r²SCAN predicts that CoNi₂Cu₂ (No. 160) (biaxial ε∥ = +1.5%, (0001) plane) has a strain normal to the (0001) plane of -0.909 %.
GW (G0W0@PBE) gives orthorhombic GeSe (uniaxially strained by +1.5% along [001]) a theoretical band gap of 1.2 eV. When unstrained GeSe (orthorhombic, Pnma) is measured, the band gap is 1.16 eV.